First-principles data

| crystal | space group | system | observed | method | remark | result |
|---|---|---|---|---|---|---|
| Al₈Mn₂C₅ | R3̄m, #166 | - | - | r2SCAN | - | largest atomic moment 4.01 μB; magnetisation 0.00 T; size of the spin polarisation at Fermi level 0.00 %; lead of parallel spins over the best other order -77 meV per magnetic atom |
| BeB₂S₄ | I4̄, #82 | temperature: 300 | - | HSE06 | - | lattice thermal conductivity along c at 300 K by the Boltzmann equation in HSE06 77.14 W/(m K) |
| Ta2Ni3Si | P63/mmc | (11-20) surface | - | r2SCAN | - | surface energy 2.64 J/m2 |
| Sn₄PbZnNa₂ | Cc, #9 | - | - | strained cells' stresses (r2SCAN) | - | longitudinal modulus, as AMSET was given it 62 GPa |
| ZrHfMg₂Dy₄O₁₂ | P1̄, #2 | - | - | r2SCAN+rVV10 | 4f levels left out | calculated band gap 5.12 eV |
| AlLaN₂ | Pna2₁, #33 | - | - | HSE06 | - | calculated least direct gap 2.98 eV; calculated band gap with spin-orbit coupling 2.87 eV |
| (101̄)-oriented SnZnNaSb surface | P2₁, #4 | - | - | r2SCAN | - | surface energy 0.41 J/m2 |
| inverse perovskite InTi₃N | - | - | density 6.15 g/cm³ (cubic, X-ray density) | PBEsol | - | density 6.33 g/cm³; energy above competing phases 14 meV/atom; states at Fermi level 0.92 per eV per atom |
| PtPbO₂ | Imma, #74 | - | - | r2SCAN+rVV10 | - | shear modulus 21 GPa; Young's modulus 58 GPa |
| CdBiO₂Br | Pnma, #62 | - | - | HSE06+D3 | - | calculated least direct gap 3.51 eV; density 7.64 g/cm³; energy above competing phases 45 meV/atom |
| NiIrSi | F-43m | - | - | r2SCAN | - | formation energy -0.58 eV/atom |
| NbTaCaO₄ | Pma2, #28 | - | - | HSE06 | - | calculated least direct gap 2.22 eV |
| Nb₂TaBiS₆ | P6₃22, #182 | - | - | HSE06 | - | net magnetic moment 0.00 μB/atom |
| Nb6InAs | F4132 | - | - | r2SCAN+rVV10 | - | formation energy -0.26 eV/atom |
| Ti2GaB | P63/mmc | - | - | PBEsol | - | shear modulus 74 GPa; Young's modulus 185 GPa |
| Mg₃B₅C | R32, #155 | - | - | r2SCAN | - | volume 9.1 Å³/atom |
| W₃BaNaK₃O₁₂ | Ia3̄, #206 | - | - | r2SCAN | - | net magnetic moment 0.00 μB/atom |
| Mg3H4O | R-3m | temperature: 300 | - | Boltzmann equation in r2SCAN+rVV10 | - | mean lattice thermal conductivity at 300 K by the Boltzmann equation in r2SCAN 21.67 W/(m K); lattice thermal conductivity in its worst direction at 300 K by the Boltzmann equation in r2SCAN 1.58 W/(m K); ratio of the lattice thermal conductivity in r2SCAN with dispersion forces at 300 K in the best direction to that in the worst 20.1; mean width of the phonons, as a share of their frequency, in r2SCAN with dispersion forces at 300 K 1.3 %; share of the lattice thermal conductivity that is tunnelling between modes at 300 K by the Boltzmann equation in r2SCAN 1.00 % |
| CrKr2F10 | R-3m | - | - | HSE06 | - | calculated least direct gap 2.27 eV; calculated band gap with spin-orbit coupling 2.19 eV |
| (0001)-oriented Al₂Co₄MnSc surface | R3̄m, #166 | - | - | r2SCAN | - | surface energy 1.96 J/m2 |
| (0001)-oriented BiSiSe₃ surface | R3̄, #148 | - | - | r2SCAN+rVV10 | - | surface energy 0.13 J/m2 |
| Sn₆Hf₅PtS₂₄ | P3̄1m, #162 | - | - | rev-vdW-DF2 | - | net magnetic moment 0.00 μB/atom |
| (112̄2)-oriented BaGe₃ surface | P6₃/mmc, #194 | - | - | r2SCAN | - | work function 3.55 eV |
| (C₂H₆)(CH₄)(HCl)₂(PBrF₂) | P1, #1 | (012) face | - | r2SCAN+rVV10 | perhaps lowered by a distortion | surface energy 0.08 J/m2 |